Computed values

| Compound | System | Method | Remark | Result |
|---|---|---|---|---|
| amorphous indium gallium oxide with an atomic In:Ga ratio of 2:1 | O atom (bonded to 2 In and 1 Ga; 2.02 Å from the defect) at interstitial H (charge -1; as a hydroxyl; nearest metals In at 2.8 Å, In at 2.9 Å, Ga at 2.9 Å, In at 3.0 Å and In at 3.1 Å) | LAK on r²SCAN geometries | such values missed their lab check; a learned potential made the glass; metals trap two of the electrons, and in HSE06 such forms are almost never as stable as charge +1; includes a lasting rearrangement of the glass | quadrupole coupling C_Q of ¹⁷O 3.86 MHz |
| non-crystalline In–Ga–Zn oxide with [In]:[Ga]:[Zn] = 5:1:6 | O atom (bonded to 2 In and 1 Zn; 3.76 Å from the defect) at an O vacancy (charge 0; the missing O was bonded to 3 In and 1 Zn; nearest metals Zn at 1.6 Å, In at 2.1 Å, In at 2.3 Å, In at 2.8 Å and In at 2.9 Å) | r²SCAN | such values missed their lab check; a learned potential made the glass | quadrupole coupling C_Q of ¹⁷O 5.42 MHz; field-gradient asymmetry η 0.25 |